{"compound": "Ru(0001) slab with an ordered (2×2) overlayer of O adatoms in threefold hcp positions (¼ monolayer)", "system": "C atom (bonded to 3 H and Si; one of 3 alike) of intact adsorbed SiMe3Cl, surface concentration Γ = 0.99 nm⁻²", "method": "r2SCAN ΔSCF on r2SCAN+rVV10 geometries", "remark": "not checked against measurements; at best metastable, as a reacted form is lower", "initial-state part of the C 1s shift (relative to C bonded to 3 H and Si in gaseous SiMe3Cl, after adding the adsorbate-free surface's work function) [eV]": 1.00}
{"compound": "bare TiN(100) surface", "system": "C atom (bonded to 3 H and C; one of 3 alike) of intact adsorbed AlEt3, surface concentration Γ = 0.86 nm⁻²", "method": "r2SCAN ΔSCF on r2SCAN+rVV10 geometries", "remark": "not checked against measurements", "initial-state part of the C 1s shift (relative to C bonded to 3 H and C in gaseous AlEt3, after adding the adsorbate-free surface's work function) [eV]": -0.13}